| crystal | system | theory | remark | result |
|---|---|---|---|---|
| gaseous SnMe(OH)⁺ | doublet, cation of: hydroxo(methyl)tin | ωB97X-D3(BJ) | - | interatomic distance d(Sn-C) 2.213 angstrom; interatomic distance d(Sn-O) 1.908 angstrom; angle subtended at Sn by C and O 103 ° |
| gaseous Sn(tBu)(NMe2) | name: (tert-butyl)(dimethylamido)tin | ωB97X-D3(BJ) | - | tin–carbon distance (centre to ligand) 2.219 angstrom; interatomic distance d(Sn-N) 2.025 angstrom; angle subtended at Sn by C and N 103 ° |
| gaseous SnMeCl | name: chloro(methyl)tin | ωB97X-D3(BJ) | - | interatomic distance d(Sn-C) 2.164 angstrom; interatomic distance d(Sn-Cl) 2.369 angstrom; angle subtended at Sn by C and Cl 94 ° |
| gaseous SnMe(NH2)3 | name: triamido(methyl)tin | ωB97X-D3(BJ) | - | interatomic distance d(Sn-C) 2.121 angstrom; tin–nitrogen distance (centre to ligand) 2.013 angstrom; narrowest C–Sn–N angle 108 °; largest C–Sn–N bond angle 120 °; min ∠N-Sn-N 101 °; largest ∠N–Sn–N 119 ° |
| gaseous SnMeBr⁺ | doublet, cation of: bromo(methyl)tin | ωB97X-D3(BJ) | - | interatomic distance d(Sn-C) 2.199 angstrom; interatomic distance d(Sn-Br) 2.393 angstrom; angle subtended at Sn by Br and C 112 ° |
| gaseous SnMeBr3 | name: tribromo(methyl)tin | ωB97X-D3(BJ) | - | interatomic distance d(Sn-C) 2.107 angstrom; tin–bromine distance (centre to ligand) 2.439 angstrom; angle Br-Sn-Br 107 °; angle subtended at Sn by Br and C 112 ° |
| gaseous Sn(vinyl)⁺ | singlet, cation of: vinyltin | ωB97X-D3(BJ) | - | tin–carbon distance (centre to ligand) 2.083 angstrom |
| gaseous Sn(tBu)(NMe2)3 | name: (tert-butyl)tris(dimethylamido)tin | ωB97X-D3(BJ) | - | tin–carbon distance (centre to ligand) 2.149 angstrom; tin–nitrogen distance (centre to ligand) 2.022 angstrom; angle subtended at Sn by C and N 113 °; min ∠N-Sn-N 101 °; largest ∠N–Sn–N 116 ° |
| gaseous SnMe(NH2)⁻ | doublet, anion of: amido(methyl)tin | ωB97X-D3(BJ) | - | interatomic distance d(Sn-C) 2.232 angstrom; interatomic distance d(Sn-N) 2.142 angstrom; angle subtended at Sn by C and N 90 ° |
| gaseous SnMe2(NH2)2⁻ | doublet, anion of: diamidodimethyltin | ωB97X-D3(BJ) | the ion is at best metastable | tin–carbon distance (centre to ligand) 2.173 angstrom; tin–nitrogen distance (centre to ligand) 2.201 angstrom; angle C-Sn-C 104 °; angle subtended at Sn by C and N 95 °; angle N-Sn-N 164 ° |
| gaseous SnMe3(NH2)⁺ | doublet, cation of: amidotrimethyltin | ωB97X-D3(BJ) | - | tin–carbon distance (centre to ligand) 2.109 angstrom; interatomic distance d(Sn-N) 2.248 angstrom; min ∠C-Sn-C 117 °; largest ∠C–Sn–C 119 °; narrowest C–Sn–N angle 98 °; largest C–Sn–N bond angle 99 ° |
| gaseous SnMe(NMe2)3 | name: tris(dimethylamido)(methyl)tin | ωB97X-D3(BJ) | - | tin–carbon distance (centre to ligand) 2.122 angstrom; tin–nitrogen distance (centre to ligand) 2.017 angstrom; narrowest C–Sn–N angle 109 °; largest C–Sn–N bond angle 119 °; min ∠N-Sn-N 102 °; largest ∠N–Sn–N 116 ° |
| gaseous SnMe2(OH)⁺ | singlet, cation of: hydroxodimethyltin | ωB97X-D3(BJ) | - | tin–carbon distance (centre to ligand) 2.090 angstrom; interatomic distance d(Sn-O) 1.909 angstrom; angle C-Sn-C 137 °; narrowest C–Sn–O angle 108 °; largest C–Sn–O bond angle 115 ° |
| gaseous SnMe2F2 | - | PBE0-D3(BJ) | - | d(Sn-C), centre to ligand 2.115 angstrom; d(Sn-F), centre to ligand 1.925 angstrom; central Sn atomic charge from intrinsic atomic orbitals 1.72 e; net Bader charge on the Sn center 2.08 e |
| gaseous SnMe(OH)2 | name: dihydroxo(methyl)tin | ωB97X-D3(BJ) | - | interatomic distance d(Sn-C) 2.146 angstrom; tin–oxygen distance (centre to ligand) 1.978 angstrom; narrowest C–Sn–O angle 104 °; largest C–Sn–O bond angle 105 °; angle O-Sn-O 105 ° |
| gaseous SnEt3⁻ | singlet, anion of: triethyltin | ωB97X-D3(BJ) | - | tin–carbon distance (centre to ligand) 2.235 angstrom; min ∠C-Sn-C 94 °; largest ∠C–Sn–C 95 ° |